Formula, Symmetry, System, Functional, Theoretical band gap [eV]
ZnCu₂Ni, P4/mmm, "(001) biaxial strain, ε = +2%", r2SCAN, 0.0
Sn₅Li₁₃, P3̄m1, -, WC, 0.0